Computed values

O vacancy with added N near the interface of amorphous Al2O3 on ZnO(11-20), 0.5 Å from interface 1 on the amorphous Al2O3 side | r2SCAN (remark: one site in one model; shallow levels aren't counted; includes a wider rearrangement of the stack; a charge that is stable in HSE06 wasn't tried in r2SCAN) | energetically favoured charge state with EF at the top of the ZnO valence band 2 e | stable charge state at the CBM of ZnO -1 e